Simulation summary

AgBiOCl2 [No. 63], sheet, 2-layer-thick film by HSE06@PBE (remark: doubtful: the cells may differ in a second way, such as a distortion that only some of them made, so their differences needn't come from the stated change) -> theoretical band gap 2.6 eV
CoPdNiSi6 [P3m1], Ru substituting for Ni, 1 in 4 by DFT (r2SCAN) (remark: doubtful) -> density of states within about 0.4 eV of the Fermi level 0.219 states/eV per atom
NbMo5(010) surface [No. 65], 20.0 Å thick film by DFT-PBEsol -> work function 4.6 eV
Y4O4TeSe [Cmmm] by DFT-PBE (remark: doubtful: it includes the strain energy of another functional's geometry) -> energy of mixing from Y2O2Te and Y2O2Se in the I4/mmm structure 5.661 meV/atom
A7 antimony(0001) surface, 11.1 Å thick film by PBE+D4 -> work function 4.4 eV; vs measured: Sb (rhombohedral, R-3m): work function 4.6 eV
Fe2CoCu [No. 47] by revPBE -> theoretical band gap 0.0 eV
Zr2CN(110) surface [No. 123], 13.8 Å thick film by DFT-PBE (remark: doubtful: it includes the strain energy of another functional's geometry) -> surface energy 1.4 J/m²
GaAl3S6(010) surface [No. 8], 7.2 Å thick film by HSE06@PBE -> theoretical band gap 2.6 eV
WMo2ReS8 [No. 6], sheet, 1L by PBE+D3(BJ) -> work function 4.3 eV
MgZn2O3 [No. 156], neutral vacancy on the oxygen sublattice (site 4 of 6), relative to the pure elements, supercell of 36 atoms by DFT-PBEsol -> formation energy 3.8 eV
SrLaCuO4(100) surface [No. 107], 5.7 Å thick film by DFT (LDA) (remark: doubtful) -> density of states within about 0.2 eV of the Fermi level 0.361 states/eV per atom
sinoite (disilicon dinitride oxide) by PBE+D3 -> theoretical widest gap near the Fermi level 5.053 eV, theoretical gap between filled and empty levels 5.053 eV
vanadium dioxide(R), (100) surface plane, 4.5 Å thick film by DFT-PBE -> work function 5.2 eV; vs measured: VO2 (P21/c): work function 4.81 eV
tin dioxide, sheet by PBEsol+D3(BJ) -> ionization energy 8.3 eV
HfTiO4 [I-4m2], (100) surface, 7.7 Å film by DFT (LDA) -> electron affinity 4.1 eV
Sn3GeTe4Se4, sheet by DFT-PBE (remark: doubtful: it includes the strain energy of another functional's geometry) -> formation energy -0.1 eV per atom